{"compound": "CrMn3S6", "space_group": "R-3", "system": "(0001) surface, a half layer of Cr termination above 3 S", "method": "r2SCAN meta-GGA", "shift of the outer Cr atoms toward the vacuum, relative to the slab midplane [Å]": -0.35}
{"compound": "barium tellurate (BaTeO4)", "space_group": "P2_1/c", "system": "(100) surface, O termination above Ba", "method": "r2SCAN meta-GGA", "shift of the outer O atoms toward the vacuum, relative to the slab midplane [Å]": -0.10}